We ran TASK on Hf on In's site near the interface of amorphous HfO2 on amorphous In2O3 (1.6 Å into the amorphous In2O3 from interface 1, at a site bonded to 6 O) (remark: one site in one model; shallow levels aren't counted) and found that its stable charge state across the a-In2O3 band gap is 1 e.